| compound | space group | case | lab value | theory | remark | result |
|---|---|---|---|---|---|---|
| Al4Se3S | Cm | - | - | rev-vdW-DF2 | doubtful | effective mass of electrons 0.44 m_e |
| Tl2SiF6 | Fm-3m | - | - | PBEsol | - | harmonic average of the effective mass of holes over crystal directions 1.130 m_e |
| ordered Hg0.5Zn0.5Te | #115 | -2.25% uniaxial strain along [110], other dimensions held | - | Stillinger-Weber (force field) | - | lowest zone-centre optic mode frequency (negative when imaginary) 64.37 cm⁻¹ |
| Cd1 Mg2 O4 Zn1 | #156 | P3m1 order with 20% unlike pairs | - | revPBE | doubtful: it includes the strain energy of another functional's geometry | E − E(P3m1 order, 40% unlike pairs) 7.480 meV/atom |
| open-framework Si (Si24) | #63 | - | - | EDIP (force field) | - | relative energy vs. the I-43m polymorph -4.75 meV/atom |
| Al1 Co1 W1 | #151 | - | - | LAK | - | density of states within about 0.2 eV of the Fermi energy 0.659 states/eV per atom |
| hexagonal Ge2Sb2Te5 | - | -2.4% biaxial strain in the (0001) plane | unstrained Ge2Sb2Te5 (hexagonal, P-3m1): optical gap = 0.5 eV | GLLB-SC | - | computed energy band gap 0.45 eV |
| CuC5N3H4S | #4 | +1% biaxial strain in the (001) plane | - | PET-MAD-S 1.6+D3(BJ) (machine-learned potential) | - | ΔE vs. the undeformed cell 0.250 meV/atom; mean in-plane stress σ_∥ (positive = tensile) 0.367 GPa |
| ordered Sn0.375Ge0.625 | #156 | at 0.5 GPa | - | r²SCAN | doubtful: the gap is so narrow that the bands may be crossed or inverted | computed lowest direct band-gap energy E_dir 0.538 eV |
| Co2Pt3PdNi2 | Pmm2 | -3% biaxial strain in the (100) plane, other dimensions held | - | optB88-vdW | - | magnetic moment per atom 0.80 Bohr magnetons per atom |
| Hf2 O6 Pb1 Sn1 | #38 | - | - | SevenNet-0+D3(BJ) (machine-learned potential) | - | formation energy from the elements -2.65 eV/atom |
| Ag1 Mn1 P1 | #189 | - | - | MACE-MPA-0 (machine-learned potential) | - | lowest zone-centre optic mode frequency (negative when imaginary) -74.18 cm⁻¹ |